PET-OMat-S (machine-learned potential) gives a neutral vacancy on the Ti sublattice in TiTaNbC₃ in P3m1 (24-atom cell, from the pure elements) a ΔEf of 6.0 eV.
DFT (LDA) gives Sb substituting for Ge in GeSi2O6 in C2 (1 in 4) an a-axis length of 8.574 Å, a lattice constant b of 4.867 Å, a unit-cell edge length c of 5.600 Å, a mean dopant–neighbour distance over the 4 closest atoms of 1.962 Å and a relative change in volume per atom of 3.716 %.
DFT-PBE predicts that N-site O in BaCa₂NSb in P4/mmm (25% O) (remark: doubtful) has a net spin magnetic moment per cell of 0.393 Bohr magnetons and a highest spin moment of any atom of 0.011 Bohr magnetons.
DFT (LDA) predicts that a (010) slab of orthorhombic cadmium orthostannate (10.0 Å film) has a calculated minimum direct band gap of 0.598 eV.
DFT-PBEsol predicts that a (112̄0) slab of SrIn₂SbP in P6₃mc (8.8 Å film) has an ionization potential (IP) of 3.7 eV.
BLYP predicts that a sheet of GeSb2Te4 (remark: doubtful) has an EA of 3.8 eV.
PET-OMat-S (machine-learned potential) predicts that MgSnAs₂ in R3m has a formation energy of -0.3 eV atom⁻¹.
r2SCAN+SOC gives a (112̄0) slab of TiHfCN in R3m (7.8 Å film) a D(E) averaged from about 0.2 eV below to about 0.2 eV above EF of 0.266 states/eV per atom.